| Crystal | Space group | System | Theory | Remark | Defect formation enthalpy ΔH_f [eV] |
|---|---|---|---|---|---|
| triclinic PtBaS6 | P-1, #2 | neutral S monovacancy (V_S) (next to 1 Pt and 1 S), 24-atom cell, from the pure elements | HSE06 | doubtful: it includes the strain energy of another functional's geometry | 1.67 |